DFT results

revPBE0 predicts that SnPb<sub>4</sub>SeTe<sub>4</sub> (C2/m) has a computed band gap of 1.43 eV.
HSE06 hybrid DFT gives MgCdZn<sub>2</sub>O<sub>4</sub> (Amm2) a computed band gap of 2.29 eV.
DFT-LDA gives Mg<sub>2</sub>TeO<sub>5</sub> (Cmcm) a computed band gap of 2.26 eV.
HISS gives CaSn<sub>3</sub>Se<sub>4</sub> (Pm-3m) a computed band gap of 0.00 eV.
HSEsol predicts that Mg<sub>4</sub>ZnCd<sub>3</sub>Hg<sub>4</sub> (P-43m) has a computed band gap of 0.00 eV.
HSE06 hybrid DFT gives RbBeP (P6<sub>3</sub>/mmc) (using the KBeP cell parameters) a computed band gap of 1.67 eV.
mBEEF gives Au2In (I4/mmm) a computed band gap of 0.00 eV.
HSE06 hybrid DFT predicts that ZrHf2TaN4 (P2/m) has a computed band gap of 0.00 eV.